At the r2SCAN ΔSCF on r2SCAN+rVV10 geometries level, a Mo atom (in Cl2Mo; bonded to 2 Cl, and to 4 Mo of the surface) of the adsorbed product of the step MoCl3* → MoCl2* + Cl* (earlier: MoCl5 dissociates at its bond to Cl, then the fragment gives Cl to the face) on bare Mo(110) slab (coverage = 0.89/nm2) (remark: its lab check passed, but had no case like this; the product may have lower forms; less sure for a transition metal in a compound) shows a BE(Mo 3d5/2) relative to the Fermi edge with single-line experimental calibration of 227.42 eV, a ΔBE(Mo 3d5/2) vs. the substrate peak of -0.48 eV, an initial-state contribution to the Mo 3d5/2 core-level shift relative to the substrate peak of -0.28 eV and a final-state contribution to the Mo 3d5/2 core-level shift relative to the substrate peak of -0.20 eV.
According to r2SCAN-D4//ωB97X-D3(BJ), the gas-phase dissociative electron attachment e⁻ + Rh(EtCp)(C2H4)2 → Rh(C2H4)2⁻ + EtCp (remark: not checked against measurements) has a 0 K thermochemical threshold energy of 2.27 eV.
At the transition-state theory on rev-vdW-DF2//r2SCAN+rVV10 level, MoO2Cl2 adsorbed on a full inhibitor layer of benzotriazole (bound by benzotriazole + OH* → C6H4N3* + H2O; 3.6 per nm²), less one molecule per cell, on a-Al2O3 (7.2 OH/nm²) (simulation cell cross-section 1.11 nm²) (remark: not checked against measurements; one patch of a glass that a learned potential made; the slab has a lower form; with estimated vibrations) shows an Arrhenius activation energy of molecular desorption at 400 °C of 1.13 eV, a log10 k_des (k_des in s⁻¹) for desorption of the intact molecule at 250 °C of 7.5, a log10 k_des (k_des in s⁻¹) for desorption of the intact molecule at 400 °C of 9.9 and a log10 k_des (k_des in s⁻¹) for desorption of the intact molecule at 550 °C of 11.4.
According to HSE06, a single Ti atom adsorbed on free-standing pentagonal PdS2 monolayer (remark: an unsure charge correction; such values missed their lab check) has an E(-/2-) - E_VBM of 2.64 eV, an E_CBM - E(-/2-) of -0.46 eV and an absolute (-1/-2) transition level (vacuum level = 0) of -3.56 eV.
At the scalar-relativistic ωB97M-V level, a system of two uncharged Ga atoms in free space (lowest-energy electronic solution found, vs. two non-interacting atoms) (remark: not checked against measurements) shows a pair potential V(r) at r = 2 Å of -0.030 eV and a pair potential V(r) at r = 2.2 Å of -0.829 eV.
At the ωB97M-V/SMD//B3LYP-D4 with 12 explicit outer waters level, the reaction of [Co(H2O)6]²⁺ with C3H6NO3⁻ in water to give [Co(C3H6NO3)(H2O)4]⁺ and 2 H2O (ligand, in any protonation state: L-serinate) (remark: this method missed its lab check; the method's mean absolute error on like measurements is 1.8 log units) shows a log10 of the stability constant at 25 °C of 9.5 and a ΔrG° at 25 °C of -54.4 kJ/mol.
At the r2SCAN with HSE06 band edges level, Sb on Zn's site in Zn2SnO4 (P4122) (on the 4c site with 4 O neighbours at a mean 1.99 Å, in the growth that favours it most, with chemical potentials relative to the elements of 0 eV for Sb and -0.92 eV for Zn) (remark: an unsure finite-size correction; not checked against measurements) shows a charge-state +3 formation energy (EF at the VB maximum) of -4.71 eV and an E_form (EF at midgap) of 0.19 eV.
At the r2SCAN with semicore states level, an In atom (bonded to 6 O at 2.10 to 2.43 Å) in amorphous In-Ga-Zn oxide (In:Ga:Zn = 10:1:1) (defect-free, quenched sample 3) (remark: such values missed their lab check, which had only other elements; a learned potential made the glass) shows an indium-115 quadrupolar coupling C_Q of 274 MHz.
At the r²SCAN level, Pca2₁ ZrO2 with 12.5% In on cation sites, compensated by vacancies on 3.12% of O sites (at zero stress, single quasirandom Zr28In4O62 supercell without domain walls, tensor axes: 1 long axis, 3 along P (P = 0 in fluorite)) (remark: not checked against measurements) shows a C11 of 305 GPa, a C22 of 359 GPa, a C33 of 354 GPa, a C23 of 124 GPa, a C13 of 92 GPa and a C12 of 124 GPa.
At the ωB97M-V//ωB97X-D3(BJ) level, the gas-phase dissociation ZnEt(iPr)⁻ → ZnEt⁻ + iPr (remark: not checked against measurements; more diffuse functions might bind the anion more; the ion is at best metastable) shows an energy change on dissociation at 0 K of 1.37 eV.
According to transition-state theory with Eckart tunneling on PBE0-D3(BJ)//ωB97X-D3(BJ) (ωB97X-V for some structures), the gas-phase reaction WCl5 + Si(NH2)4 → W(NHSi(NH2)3)Cl4 + HCl (second reactant: a molecular model of an amino group; surface modeled: silicon nitride) (remark: not checked against measurements; another of the model's groups binds in the highest saddle, which may lie too low; a far lower saddle may exist; overstated, as the saddle lies below the reactants; strong spin-orbit coupling is left out) has a log10 of the high-pressure-limit rate constant (cm³ molecule⁻¹ s⁻¹) at 100 °C of -12.9, a log10 of the high-pressure-limit rate constant (cm³ molecule⁻¹ s⁻¹) at 200 °C of -13.6, a log10 of the high-pressure-limit rate constant (cm³ molecule⁻¹ s⁻¹) at 300 °C of -14.0 and a log10 of the high-pressure-limit rate constant (cm³ molecule⁻¹ s⁻¹) at 400 °C of -14.2.
According to HSE06 (relaxed in HSE06), interstitial O in amorphous In-Ga oxide (In:Ga = 1:1) (at a site where it rests at charge 0 as a peroxide ion, with O bonded to Ga at 1.97 Å, In at 2.23 Å, In at 2.53 Å, and O bonded to Ga at 1.85 Å, In at 2.34 Å) (remark: a learned potential made the glass; not checked against measurements, and a related check on crystals missed; one site in one model) has an effective correlation energy U of -1.20 eV.